a mean-field microkinetic model on RPBE//rev-vdW-DF2 (worse than guessing on published processes) gives three-reactant thermal ALD of molybdenum on the Mo(110) facet, with a MoCl$_4$ dose, then a NH$_3$ dose, then a H$_2$ dose (doses: 10 Pa for 2 s then 100 Pa for 10 s then 100 Pa for 10 s, with 5 s purges) (remark: this model missed its lab check; no growth of Mo; that may be false, as this functional puts deposition too far uphill) a net Mo deposition per ALD cycle at 100 °C of 0.00 atoms/nm², a net Mo deposition per ALD cycle at 200 °C of 0.00 atoms/nm² and a net Mo deposition per ALD cycle at 300 °C of 0.028 atoms/nm².